| formula | symmetry | system | theory | remark | result |
|---|---|---|---|---|---|
| Zn2SnO4 | P4122 | Sc on Zn's site, on the 4a site with 6 O neighbours at a mean 2.13 Å | r2SCAN meta-GGA | - | scandium Bader net charge at a total defect charge of +1 2.10 e |
| six-coordinated surface site of ScF3(100) | - | top Sc atom (originally bonded to 6 F) carrying 3 Br (the surface has 3 F fewer), 1.62 nm² surface cell | r²SCAN+rVV10 | a state may be metastable | Bader charge on Sc 2.13 e; summed ligand Bader charge -2.03 e; distance the Sc atom is displaced outwards -0.20 Å; smallest bond length linking the scandium atom to the surface 1.99 Å; number of surface atoms still bonded to the Sc atom 3 |